| crystal | space group | system | functional | result |
|---|---|---|---|---|
| SnGeO4 | Cmmm | (001)-plane biaxial strain: +2%, cell clamped out of plane | PET-OMat-S (machine-learned potential) | energy difference ΔE with respect to the unstrained lattice 9.847 meV/atom; mean in-plane stress (negative in compression) 6.586 GPa |
| SiGe | P-6m2 | -1.6% strain applied along the [11-20] axis | Tersoff (force field) | energy difference ΔE with respect to the unstrained lattice 2.419 meV/atom; uniaxial stress (tension positive) -2.259 GPa |
| In2GaAlN4 | Cm | -1% uniaxial strain along [100] | PET-OMat-S (machine-learned potential) | energy difference ΔE with respect to the unstrained lattice 0.838 meV/atom; uniaxial stress (tension positive) -1.996 GPa |
| BiSbTe3 | R3m | [11-20]–[1-100] shear strain: +4.5% | LDA | energy difference ΔE with respect to the unstrained lattice 5.901 meV/atom; τ 1.320 GPa |